{"formula": "OH⁻ attack on an In(OH)2(H2O)-AsH2 cluster representing InAs with In–As bond rupture in aqueous medium", "case": "no added explicit water, 1 mol L⁻¹ etchant, hydrolytic cleavage path", "xc": "PBE0-D3(BJ)/SMD//B3LYP-D4", "remark": "this method missed its lab check; the metal has fewer neighbors than in many solids, so may react far more easily than its film; the metal may hold too few waters; with so few waters the barrier may be far off; ωB97M-V's barriers on metals are below measured ones", "Gibbs energy barrier at 25 °C (largest rise from the reactants or any minimum reached first) [kJ/mol]": 105.3, "log10 of the Eyring rate per bond in s⁻¹ (25 °C, 1 mol/L of etchant)": -5.7}
{"formula": "the aqueous cleavage of the Al-O bond of Al(OH)2(H2O)-OSi(OH)3 (a cluster model of a silicate of Al) by HCl", "case": "3 further explicit waters, etchant at 1 mol/L, its parts already together, a path on which the metal first binds the new group", "xc": "ωB97M-V/C-PCM//B3LYP-D4", "remark": "this method missed its lab check; the metal has fewer neighbors than in many solids, so may react far more easily than its film; the metal may hold too few waters; ωB97M-V's barriers on metals are below measured ones; forms with a further bridge, which can be much lower, were left out", "Gibbs energy barrier at 25 °C (largest rise from the reactants or any minimum reached first) [kJ/mol]": 57.1, "log10 of the Eyring rate per bond in s⁻¹ (25 °C, 1 mol/L of preassociated etchant)": 2.8}
{"formula": "aqueous oxidation of the Ge-Ge bond of GeH3-GeH3 (a cluster model of germanium) by ClO⁻", "case": "single-step oxidation in 1 M etchant, 3 extra water molecules treated explicitly", "xc": "PBE0-D3(BJ)/SMD//B3LYP-D4", "remark": "this method missed its lab check; only the oxidant's O transfer was searched, and its Cl transfer may be much faster; ωB97M-V's barriers for Ge and SiGe are far above those from measured etch rates", "Gibbs energy barrier at 25 °C (largest rise from the reactants or any minimum reached first) [kJ/mol]": 115.8, "log10 of the Eyring rate per bond in s⁻¹ (25 °C, 1 mol/L of etchant)": -7.5}
{"formula": "Si(CH3)(OH)2–CH3 + HF2⁻(aq) (Si–C cleavage, low-k SiCOH cluster model)", "case": "extra explicit waters: 3, etchant: 1 M, mechanism: associative", "xc": "ωB97M-V/C-PCM//B3LYP-D4", "remark": "this method missed its lab check", "Gibbs energy barrier at 25 °C (largest rise from the reactants or any minimum reached first) [kJ/mol]": 155.3, "log10 of the Eyring rate per bond in s⁻¹ (25 °C, 1 mol/L of etchant)": -14.4}
{"formula": "H3PO4-promoted aqueous hydrolysis of the Si–H bond in a Si(SiH3)2(OH)-H cluster representing silicon", "case": "plus 3 explicit H2O, etchant conc. 1 M, proceeding directly with no adduct on a path other than the lowest found", "xc": "ωB97M-V/C-PCM//B3LYP-D4", "remark": "this method missed its lab check", "Gibbs energy barrier at 25 °C (largest rise from the reactants or any minimum reached first) [kJ/mol]": 117.8}
{"formula": "bond-breaking attack by aqueous H2O2, whose O–O bond stays intact, on the Hf–O bond of the Hf-silicate model cluster HfF3–OSi(OH)3", "case": "3 extra explicit H2O, [etchant] = 1 M, incoming ligand coordinates to the metal first", "xc": "ωB97M-V/SMD//B3LYP-D4", "remark": "this method missed its lab check; B3LYP-D4 and ωB97M-V disagree, so the saddle may be misplaced; the metal has fewer neighbors than in many solids, so may react far more easily than its film; the metal may hold too few waters; ωB97M-V's barriers on metals are below measured ones; forms with a further bridge, which can be much lower, were left out", "Gibbs energy barrier at 25 °C (largest rise from the reactants or any minimum reached first) [kJ/mol]": 35.3, "log10 of the Eyring rate per bond in s⁻¹ (25 °C, 1 mol/L of etchant)": 6.6}
{"formula": "aqueous-phase Si–N bond cleavage by H2O in the silicon nitride model cluster Si(NH2)3-NH2", "case": "pure water, 2 explicit water molecules added, associative alternative to the lowest pathway identified", "xc": "PBE0-D3(BJ)/SMD//B3LYP-D4", "remark": "this method missed its lab check; ωB97M-V's Si-N barriers are far below those from measured etch rates", "Gibbs energy barrier at 25 °C (largest rise from the reactants or any minimum reached first) [kJ/mol]": 77.2}
{"formula": "acidic Mo–O hydrolysis (cluster: MoO2(OH)-OMoO2OH, model for: MoO3, etchant: aq. H3O⁺)", "case": "with 2 extra water molecules treated explicitly, 1 mol L⁻¹ etchant, via hydrolysis", "xc": "LC-ωPBE-D3(BJ)/SMD//B3LYP-D4", "remark": "this method missed its lab check; the metal has fewer neighbors than in many solids, so may react far more easily than its film; the metal may hold too few waters; ωB97M-V's barriers on metals are below measured ones; forms with a further bridge, which can be much lower, were left out", "Gibbs energy barrier at 25 °C (largest rise from the reactants or any minimum reached first) [kJ/mol]": 49.7, "log10 of the Eyring rate per bond in s⁻¹ (25 °C, 1 mol/L of etchant)": 4.1}
{"formula": "Si-N bond-breaking reaction in wet etching of silicon nitride (modeled as a Si(NH2)2(OH)-NH2 cluster) by aqueous OH⁻ with N(CH3)4⁺", "case": "3 additional explicit water molecules, 1 M preassociated etchant, direct pathway without an adduct, not the lowest pathway found", "xc": "LC-ωPBE-D3(BJ)/SMD//B3LYP-D4", "remark": "this method missed its lab check; ωB97M-V's Si-N barriers are far below those from measured etch rates", "Gibbs energy barrier at 25 °C (largest rise from the reactants or any minimum reached first) [kJ/mol]": 79.5}
{"formula": "the aqueous cleavage of the Si-C bond of Si(OH)3-CH3 (a cluster model of a low-k organosilicate) by water", "case": "4 further explicit waters, in pure water, an alternative to the lowest path found, dissociative path", "xc": "ωB97M-V/SMD//B3LYP-D4", "remark": "this method missed its lab check; rough, as a constrained structure stands in for a saddle", "Gibbs energy barrier at 25 °C (largest rise from the reactants or any minimum reached first) [kJ/mol]": 207.9}
{"formula": "HF2⁻ attack on a Si(OSiH3)(OH)2-OSiH3 cluster representing SiO2 with Si–O bond rupture in aqueous medium", "case": "no further explicit waters, etchant at 1 mol/L, associative path", "xc": "ωB97M-V/SMD//B3LYP-D4", "remark": "this method missed its lab check; with so few waters the barrier may be far off", "Gibbs energy barrier at 25 °C (largest rise from the reactants or any minimum reached first) [kJ/mol]": 36.7, "log10 of the Eyring rate per bond in s⁻¹ (25 °C, 1 mol/L of etchant)": 6.4, "log10 of the second-order Eyring rate constant per bond in L mol⁻¹ s⁻¹ (25 °C, dilute limit)": 7.3}
{"formula": "the aqueous cleavage of the Si-N bond of Si(NH2)F2-NHSiH3 (a cluster model of silicon nitride) by H2PO4⁻", "case": "3 further explicit waters, etchant at 1 mol/L, an alternative to the lowest path found, associative path", "xc": "r2SCAN-D4/SMD//B3LYP-D4", "remark": "this method missed its lab check; the vibrations don't confirm a saddle; ωB97M-V's Si-N barriers are far below those from measured etch rates", "Gibbs energy barrier at 25 °C (largest rise from the reactants or any minimum reached first) [kJ/mol]": 35.3}
{"formula": "aqueous cleavage of the Hf-O bond in Hf(OH)3-OAl(OH)2(H2O) (cluster model of doped or mixed HfO2) by HF with H3O⁺", "case": "with 3 extra waters treated explicitly, 1 mol L⁻¹ preassembled etchant, metal first coordinates the incoming group", "xc": "ωB97M-V/C-PCM//B3LYP-D4", "remark": "this method missed its lab check; the metal has fewer neighbors than in many solids, so may react far more easily than its film; the metal may hold too few waters; ωB97M-V's barriers on metals are below measured ones; forms with a further bridge, which can be much lower, were left out", "Gibbs energy barrier at 25 °C (largest rise from the reactants or any minimum reached first) [kJ/mol]": 54.4, "log10 of the Eyring rate per bond in s⁻¹ (25 °C, 1 mol/L of preassociated etchant)": 3.3}
{"formula": "silicon nitride wet-etch step in which aqueous H3O⁺ breaks the Si-N bond of the model cluster Si(NH2)3-NH2 by acid hydrolysis", "case": "1 extra explicit H2O, 1 M etchant, associative mechanism", "xc": "r2SCAN-D4/SMD//B3LYP-D4", "remark": "this method missed its lab check; with so few waters the barrier may be far off; ωB97M-V's Si-N barriers are far below those from measured etch rates", "Gibbs energy barrier at 25 °C (largest rise from the reactants or any minimum reached first) [kJ/mol]": 35.8, "log10 of the Eyring rate per bond in s⁻¹ (25 °C, 1 mol/L of etchant)": 6.5}
{"formula": "aqueous cleavage of the Ge-Ge bond of Ge(OH)2-Ge on an edge of a ten-atom cage cut from germanium and capped with H, as on a (100) face (a cluster model of germanium) by OH⁻", "case": "extra explicit waters: 3, etchant: 1 M, mechanism: associative", "xc": "ωB97M-V/C-PCM//B3LYP-D4", "remark": "this method missed its lab check; ωB97M-V's barriers for Ge and SiGe are far above those from measured etch rates", "Gibbs energy barrier at 25 °C (largest rise from the reactants or any minimum reached first) [kJ/mol]": 65.8, "log10 of the Eyring rate per bond in s⁻¹ (25 °C, 1 mol/L of etchant)": 1.3}
{"formula": "the aqueous cleavage of the Sn-O bond of Sn(OH)3-OIn(OH)2(H2O) (a cluster model of an oxide of In, Ga, Zn or Sn, such as IGZO or ITO) by H3PO4", "case": "3 further explicit waters, etchant at 1 mol/L, a second alternative to the lowest path found, a path on which the metal first binds the new group", "xc": "ωB97M-V/C-PCM//B3LYP-D4", "remark": "this method missed its lab check; rough, as a constrained structure stands in for a saddle; the metal has fewer neighbors than in many solids, so may react far more easily than its film; the metal may hold too few waters; ωB97M-V's barriers on metals are below measured ones; forms with a further bridge, which can be much lower, were left out", "Gibbs energy barrier at 25 °C (largest rise from the reactants or any minimum reached first) [kJ/mol]": 81.8}
{"formula": "aqueous cleavage of the Si-C bond of Si(OH)2-CH2 in the ring Si(OH)2CH2(SiH2CH2)2 (a cluster model of SiC or SiCO) by HF2⁻", "case": "extra explicit waters: 3, etchant: 1 M, mechanism: associative", "xc": "PBE0-D3(BJ)/SMD//B3LYP-D4", "remark": "this method missed its lab check", "Gibbs energy barrier at 25 °C (largest rise from the reactants or any minimum reached first) [kJ/mol]": 153.8, "log10 of the Eyring rate per bond in s⁻¹ (25 °C, 1 mol/L of etchant)": -14.2}
{"formula": "Si–N bond-breaking reaction between HF and SiF3-N(SiH3)2 (silicon nitride in the cluster approximation) under aqueous conditions", "case": "6 additional explicit water molecules, 1 M etchant, associative pathway, not the lowest path found", "xc": "LC-ωPBE-D3(BJ)/SMD//B3LYP-D4", "remark": "this method missed its lab check; rough, as a constrained structure stands in for a saddle; ωB97M-V's Si-N barriers are far below those from measured etch rates", "Gibbs energy barrier at 25 °C (largest rise from the reactants or any minimum reached first) [kJ/mol]": 34.2}
{"formula": "edge-site Si(OH)F-Si bond of a Si10 cluster model of H-terminated Si(100), oxidized in water by H2O2 + F⁻", "case": "microsolvated by 3 additional waters, 1 M etchant with its components preassociated, oxidation via a stepwise route", "xc": "LC-ωPBE-D3(BJ)/SMD//B3LYP-D4", "remark": "this method missed its lab check", "Gibbs energy barrier at 25 °C (largest rise from the reactants or any minimum reached first) [kJ/mol]": 62.8, "log10 of the Eyring rate per bond in s⁻¹ (25 °C, 1 mol/L of preassociated etchant)": 1.8}
{"formula": "Mo–O bond cleavage in MoO2(OH)-OMoO2OH (a cluster model of MoO3) by Cl⁻ in aqueous solution", "case": "3 extra explicit H2O, [etchant] = 1 M, incoming ligand coordinates to the metal first", "xc": "r2SCAN-D4/SMD//B3LYP-D4", "remark": "this method missed its lab check; the vibrations don't confirm a saddle; the metal has fewer neighbors than in many solids, so may react far more easily than its film; the metal may hold too few waters; ωB97M-V's barriers on metals are below measured ones; forms with a further bridge, which can be much lower, were left out", "Gibbs energy barrier at 25 °C (largest rise from the reactants or any minimum reached first) [kJ/mol]": 29.3, "log10 of the Eyring rate per bond in s⁻¹ (25 °C, 1 mol/L of etchant)": 7.7}
{"formula": "aqueous cleavage of the Si-Sb bond of SiF3-SbH2 (a cluster model of antimony-doped silicon) by HF", "case": "3 additional explicit water molecules, 1 M etchant, associative pathway, not the lowest path found", "xc": "r2SCAN-D4/SMD//B3LYP-D4", "remark": "this method missed its lab check", "Gibbs energy barrier at 25 °C (largest rise from the reactants or any minimum reached first) [kJ/mol]": 55.6}
{"formula": "hydrolysis of the Si–O bond in the SiO2 cluster model Si(OH)3-OSi(OH)3 by H2O in aqueous solution", "case": "in neat water with 6 additional explicit waters, associative route", "xc": "LC-ωPBE-D3(BJ)/SMD//B3LYP-D4", "remark": "this method missed its lab check", "Gibbs energy barrier at 25 °C (largest rise from the reactants or any minimum reached first) [kJ/mol]": 75.0, "log10 of the Eyring rate per bond in s⁻¹ (25 °C, in pure water)": -0.3}
{"formula": "wet-etch step in which aqueous NH2O⁻ breaks the Si-H bond in silicon native oxide (modeled as the cluster Si(OSiH3)(SiH3)2-H)", "case": "extra explicit waters: 3, etchant: 1 M, mechanism: associative", "xc": "ωB97M-V/SMD//B3LYP-D4", "remark": "this method missed its lab check", "Gibbs energy barrier at 25 °C (largest rise from the reactants or any minimum reached first) [kJ/mol]": 72.9, "log10 of the Eyring rate per bond in s⁻¹ (25 °C, 1 mol/L of etchant)": 0.0, "log10 of the second-order Eyring rate constant per bond in L mol⁻¹ s⁻¹ (25 °C, dilute limit)": 4.7}
{"formula": "Hf-O bond breaking by H3PO4(aq) in HfO2 modeled as a Hf(OH)3-OHf(OH)3 cluster", "case": "2 extra explicit H2O, [etchant] = 1 M, incoming ligand coordinates to the metal first", "xc": "PBE0-D3(BJ)/SMD//B3LYP-D4", "remark": "this method missed its lab check; the metal has fewer neighbors than in many solids, so may react far more easily than its film; the metal may hold too few waters; ωB97M-V's barriers on metals are below measured ones; forms with a further bridge, which can be much lower, were left out", "Gibbs energy barrier at 25 °C (largest rise from the reactants or any minimum reached first) [kJ/mol]": 44.2, "log10 of the Eyring rate per bond in s⁻¹ (25 °C, 1 mol/L of etchant)": 5.0}
{"formula": "OH⁻ attack on a Si(OH)F2-OSiH3 cluster representing SiO2 with Si–O bond rupture in aqueous medium", "case": "extra explicit waters: 2, etchant: 1 M, mechanism: associative", "xc": "PBE0-D3(BJ)/SMD//B3LYP-D4", "remark": "this method missed its lab check", "Gibbs energy barrier at 25 °C (largest rise from the reactants or any minimum reached first) [kJ/mol]": 53.5, "log10 of the Eyring rate per bond in s⁻¹ (25 °C, 1 mol/L of etchant)": 3.4}
{"formula": "the aqueous cleavage of the Si-Si bond of SiF-Si at a corner of a ten-atom cage cut from silicon and capped with H, as on a (111) face (a cluster model of silicon) by water (helped by H3PO4)", "case": "3 further explicit waters, etchant at 1 mol/L, associative path", "xc": "ωB97M-V/C-PCM//B3LYP-D4", "remark": "this method missed its lab check", "Gibbs energy barrier at 25 °C (largest rise from the reactants or any minimum reached first) [kJ/mol]": 110.5, "log10 of the Eyring rate per bond in s⁻¹ (25 °C, 1 mol/L of etchant)": -6.6}
{"formula": "the aqueous cleavage of the Si-O bond of Si(CH3)2(OH)-OSi(OH)3 (a cluster model of a low-k organosilicate) by HF with H3PO4", "case": "3 further explicit waters, etchant at 1 mol/L, its parts already together, associative path", "xc": "ωB97M-V/SMD//B3LYP-D4", "remark": "this method missed its lab check", "Gibbs energy barrier at 25 °C (largest rise from the reactants or any minimum reached first) [kJ/mol]": 82.6, "log10 of the Eyring rate per bond in s⁻¹ (25 °C, 1 mol/L of preassociated etchant)": -1.7}
{"formula": "oxidation of the Si-Si bond in the silicon cluster model SiH2(OH)-SiH3 by aqueous H2O2/HF", "case": "microsolvated by 3 additional waters, 1 M etchant with its components preassociated, oxidation via a stepwise route", "xc": "r2SCAN-D4/SMD//B3LYP-D4", "remark": "this method missed its lab check", "Gibbs energy barrier at 25 °C (largest rise from the reactants or any minimum reached first) [kJ/mol]": 53.4, "log10 of the Eyring rate per bond in s⁻¹ (25 °C, 1 mol/L of preassociated etchant)": 3.4}
{"formula": "hydrolysis of the Hf–O bond in the HfO2 cluster model Hf(OH)3-OHf(OH)3 by H2O in aqueous solution", "case": "1 extra explicit H2O, pure water with no added etchant, hydrolytic mechanism", "xc": "PBE0-D3(BJ)/SMD//B3LYP-D4", "remark": "this method missed its lab check; the metal has fewer neighbors than in many solids, so may react far more easily than its film; the metal may hold too few waters; ωB97M-V's barriers on metals are below measured ones; forms with a further bridge, which can be much lower, were left out", "Gibbs energy barrier at 25 °C (largest rise from the reactants or any minimum reached first) [kJ/mol]": 37.4, "log10 of the Eyring rate per bond in s⁻¹ (25 °C, in pure water)": 6.2}
{"formula": "hydrolysis of the Si–O bond in the SiO2 cluster model Si(OH)3-OSi(OSiH3)3 by H2O in aqueous solution", "case": "pure water, 3 explicit water molecules added, associative alternative to the lowest pathway identified", "xc": "r2SCAN-D4/SMD//B3LYP-D4", "remark": "this method missed its lab check", "Gibbs energy barrier at 25 °C (largest rise from the reactants or any minimum reached first) [kJ/mol]": 68.6}
{"formula": "Si–O bond cleavage in the low-k organosilicate cluster model Si(CH3)2(OH)–OSiH3 by two HF molecules in aqueous solution", "case": "3 more waters included explicitly, 1 mol dm⁻³ etchant with its components already associated, proceeds associatively", "xc": "r2SCAN-D4/SMD//B3LYP-D4", "remark": "this method missed its lab check", "Gibbs energy barrier at 25 °C (largest rise from the reactants or any minimum reached first) [kJ/mol]": 71.7, "log10 of the Eyring rate per bond in s⁻¹ (25 °C, 1 mol/L of preassociated etchant)": 0.2}
{"formula": "aqueous wet-etch step in which two HF together break the Si-O bond of the SiO2 model Si(OSiH3)(OH)2-OH", "case": "3 more waters included explicitly, 1 mol dm⁻³ etchant with its components already associated, proceeds associatively", "xc": "DLPNO-CCSD(T)/CBS//B3LYP-D4 plus ωB97M-V/SMD solvation", "remark": "this method missed its lab check", "Gibbs energy barrier at 25 °C (largest rise from the reactants or any minimum reached first) [kJ/mol]": 66.7, "log10 of the Eyring rate per bond in s⁻¹ (25 °C, 1 mol/L of preassociated etchant)": 1.1}